First-principles data

According to PET-OMat-S (machine-learned potential), Pb4Ti2Sb2O13 (Imm2) (+0.75% biaxial strain in the (100) plane) has a ΔE vs. the undeformed cell of 1.152 meV/atom and a mean in-plane stress (negative in compression) of 1.719 GPa.
At the CHGNet 0.3.0 (machine-learned potential) level, Hf3N2 (R3m) (-0.8% biaxial strain in the (10-10) plane) shows a ΔE vs. the undeformed cell of 1.178 meV/atom and a mean in-plane stress (negative in compression) of -1.558 GPa.
According to HSE06@PBE, monoclinic Sn₂GeSiO₈ (Pm) has a theoretical smallest direct gap of 3.344 eV.
According to PBE, HgZnSe2 (R3m) has a density of 6.526 g/cm^3, a mean NN distance of 2.540 angstrom, a lattice parameter a of 4.228 angstrom, a lattice parameter c of 20.90 angstrom and a ⟨d⟩ from the Se site to its 4 NNs of 2.601 angstrom.
According to PBEsol, rhombohedral CsBe₂BO₃F₂ (R32) has a hole effective mass (harmonic mean over directions) of 2.481 m₀.
According to r2SCAN, orthorhombic barium zinc oxysulfide (BaZnOS) (Cmcm) has a d_max from S to its first coordination shell of 2.325 angstrom.
At the r2SCAN level, a sheet of GeSc2Te4 shows a valence band maximum below the vacuum level of 5.6 eV.
According to r2SCAN, monoclinic intermetallic NiCuIn₂ (C2/m) has a mean atomic volume of 18 Å³/atom.